DFT results

formula  symmetry  system  theory  remark  result
SnGeSi2Se8  Imm2  -  SevenNet-l3i5 (machine-learned potential)  -  lowest zone-center optical phonon frequency (negative if imaginary) -132.4 cm⁻¹
AlB<sub>5</sub>As<sub>6</sub>  Amm2  -  GFN1-xTB (tight binding)  -  lowest zone-center optical phonon frequency (negative if imaginary) -252.2 cm⁻¹
GeBiSbTe₄  -  atomically thin sheet, +4.8% biaxial strain in its plane  r²SCAN+rVV10  doubtful  electron affinity (EA) 5.65 eV
InCuFeCr  P4mm  pressure: 8 GPa  PBE  not the ground state  net spin moment 1.15 Bohr magnetons per atom
ordered InP<sub>0.75</sub>As<sub>0.25</sub>  Pmm2  -  LDA  -  cell volume per atom 25.4 Å^3/atom
RuMnO<sub>3</sub>  R3c  +2% isotropic strain within the (0001) plane  PBE  -  mean density of states in a window of roughly ±0.2 eV centred on E<sub>F</sub> 0.417 states/eV per atom; spin polarization near E<sub>F</sub> 97.50 %; maximum site-projected spin moment 3.105 μ_B; elastic strain energy 4.307 meV per atom; average of the two in-plane principal stresses (tension taken as positive) 3.278 GPa
Ge<sub>3</sub>N<sub>4</sub> (trigermanium tetranitride)  I-43d  -  LDA  -  theoretical band gap 1.59 eV
WSnLi<sub>2</sub>Se<sub>6</sub>  R3  -  PBEsol  -  heat of formation -0.50 eV atom⁻¹
BiSnSbSe<sub>4</sub>  I-4m2  -  PET-OMAD-S+D3(BJ) (machine-learned potential)  without LO-TO splitting  highest Γ-point phonon frequency 160 cm⁻¹
ZnPbSSe  R3m  -  LDA  -  cell volume per atom 26.5 Å^3/atom
Al<sub>3</sub>LuLa<sub>2</sub>O<sub>9</sub>  Cmmm  -  PBE  -  heat of formation -3.23 eV atom⁻¹
GaTe (gallium monotelluride)  -  isolated sheet, same cell size and shape as GaSe  PBE  doubtful  orientationally averaged effective hole mass (harmonic average) 0.175 mₑ
Pt<sub>2</sub>VSc  Amm2  same cell size and shape as ScTaPt<sub>2</sub>  AM05  -  net spin moment 0.15 Bohr magnetons per atom
simple cubic elemental bismuth  Pm-3m  -  PBEsol  -  mean density of states in a window of roughly ±0.2 eV centred on E<sub>F</sub> 0.543 states/eV per atom; mean carrier speed at the Fermi energy 17.36 10⁵ m/s
Sr2HfRuO6  P4/mmm  -  PBE  -  cell volume per atom 13.4 Å^3/atom
TiZrCrN3  I4mm  -  HSE06  doubtful: differences from other cells or methods may come from unequal k-meshes, smearings or other settings  maximum site-projected spin moment 2.640 μ_B
MoS<sub>2</sub> (moly disulfide)  -  isolated sheet  PET-MAD-S 1.6 (machine-learned potential)  without LO-TO splitting  highest Γ-point phonon frequency 435 cm⁻¹
Sn<sub>2</sub>Si<sub>4</sub>CGe<sub>5</sub>  P3m1  -  r2SCAN  -  heat of formation 0.34 eV atom⁻¹
ordered Hf<sub>0.5</sub>Zr<sub>0.5</sub>O<sub>2</sub>  Pc  +0.8% isotropic strain within the (001) plane  PBEsol  -  m<sub>e</sub>* 2.10 mₑ
Zn<sub>5</sub>Mg<sub>3</sub>SSe<sub>7</sub>  Pm  -3% isotropic strain within the (010) plane  PBE0@PBE  -  theoretical E<sub>g</sub> (direct) 3.312 eV
CoCu  P-6m2  -  PBE  without LO-TO splitting  highest Γ-point phonon frequency 256 cm⁻¹
CdSeO<sub>3</sub> (cadmium selenite)  Pnma  -  HSE06  -  theoretical band gap 4.75 eV
AgMgP  Pnma  -  PBE  -  lowest zone-center optical phonon frequency (negative if imaginary) -28.96 cm⁻¹
6R-calcium digermanide  -  -  PBE  -  elastic stiffness c44 36.97 GPa; Voigt-Reuss-Hill Poisson ratio ν<sub>VRH</sub> 0.236; longitudinal sound speed in the polycrystalline material 4.646 km s⁻¹; S-wave velocity of the polycrystalline material 2.731 km s⁻¹; Debye temperature from elastic constants 312.3 K